formula; space group; case; functional; remark; result
ZrMoN2; R-3m, no. 166; -; r2SCAN meta-GGA; -; "density of states within about 0.2 eV of the Fermi level 0.516 states/eV per atom; mean Fermi velocity 4.820 10⁵ m/s"
Sr2CoTeO6; I4/m; -; r2SCAN meta-GGA; doubtful: the run may have ended in a false, metastable or unconverged electronic or spin state; "density of states within about 0.2 eV of the Fermi level 0.467 states/eV per atom; spin polarisation near the Fermi level -99.99 %"
A15 V3Ge; Pm-3n, no. 223; -; rev-vdW-DF2; -; density of states within about 0.2 eV of the Fermi level 1.571 states/eV per atom
AlMoN2; P-3m1, no. 164; -; SCAN; -; "density of states within about 0.2 eV of the Fermi level 0.271 states/eV per atom; mean Fermi velocity 6.745 10⁵ m/s"
L12 Pt3Ga; -; -; DFT (PBEsol); -; density of states within about 0.2 eV of the Fermi level 0.646 states/eV per atom
B8 AlP; -; at 2 GPa, starting from the NiAs-type structure; LDA (VWN); -; "density of states within about 0.2 eV of the Fermi level 0.175 states/eV per atom; mean Fermi velocity 5.797 10⁵ m/s"
Mo2CoPtSi2; R-3m, no. 166; -; r2SCAN meta-GGA; -; density of states within about 0.2 eV of the Fermi level 0.767 states/eV per atom
HfCo2; Fd-3m; at 3 GPa; DFT (PBE); -; density of states within about 0.2 eV of the Fermi level 1.402 states/eV per atom